Crystal  System  Functional  Remark  Result
O/Mo(110) (2×1), θ = 0.5 ML, threefold-hollow adsorption  one impact of a neutral 50 eV Ar atom, incidence: normal, impact parameters: 0.72 Å (O, 1.1 Å above origin) and 0.97 Å (Mo, 0.1 Å below origin), slab temperature: 0 K, depth origin: topmost host atom, positive downward  r2SCAN molecular dynamics  one trajectory, not a mean  depth of the projectile (at 41.2 fs) -1.47 Å; depth of the projectile (at 52.5 fs) -1.98 Å; depth of the projectile (at 63 fs) -2.51 Å; depth of the projectile (at 85.4 fs) -3.67 Å; depth of the projectile (at 96.5 fs) -4.25 Å
bare Ru(0001)  one impact of a neutral 35 eV Ar atom, incident along the normal, on a line that passes 0.77 Å from Ru at the top and 1.30 Å from Ru 2.0 Å below the top, slab at 0 K, depths below the host's highest atom, negative above it  r2SCAN molecular dynamics  one trajectory, not a mean  depth of the projectile (at 1 fs) -4.02 Å; depth of the projectile (at 6 fs) -3.37 Å; depth of the projectile (at 11 fs) -2.72 Å; depth of the projectile (at 16 fs) -2.07 Å; depth of the projectile (at 21.4 fs) -1.43 Å; depth of the projectile (at 25.3 fs) -1.09 Å
reconstructed β-Si₃N₄(0001) without any termination  one impact of a neutral 50 eV Ar atom, target at 0 K, bombarded at normal incidence, line of incidence 0.67 Å from N (0.5 Å below the surface) and 1.64 Å from Si (0.9 Å below), depth zero at the highest host atom, negative on the vacuum side  r2SCAN molecular dynamics  one trajectory, not a mean  depth of the projectile (at 31.3 fs) 0.92 Å; depth of the projectile (at 58.4 fs) 2.18 Å; depth of the projectile (at 127.4 fs) 0.75 Å; depth of the projectile (at 168.5 fs) -1.05 Å; depth of the projectile (at 207.4 fs) -3.02 Å
amorphous SiO2 with 1.4 free OH per nm²  one impact of a neutral 25 eV H atom, incident along the normal, on a line that passes 0.34 Å from O 0.6 Å below the top and 1.46 Å from Si 1.2 Å below the top, slab at 0 K, depths below the host's highest atom, negative above it  r2SCAN molecular dynamics  the slab is thin for this impact; one trajectory, not a mean; a learned potential made the glass  depth of the projectile (at 0.1 fs) -2.16 Å; depth of the projectile (at 1 fs) -1.53 Å; depth of the projectile (at 2 fs) -0.91 Å; depth of the projectile (at 2.9 fs) -0.28 Å; depth of the projectile (at 3.8 fs) 0.24 Å; depth of the projectile (at 4.1 fs) 0.33 Å